Computed values

Within r2SCAN, Ba4CaCu2O6(CO3) in Amm2 (remark: Its Cu is formally divalent, but has no moment here. Opposed spins weren't tried, and may lie lower and have a far wider gap, so this state and its values may be false) is found to have a theoretical smallest direct band-gap energy Eg,dir of 0.78 eV. Within r2SCAN+U, orthorhombic SrMnO2I in Cmcm is found to have a theoretical smallest direct band-gap energy Eg,dir of 2.55 eV and a theoretical band gap including spin-orbit coupling of 2.40 eV.